DFT results

* Pd2TiIn in Fm-3m, (211) face: DFT (r2SCAN) surface energy 1.59 J/m²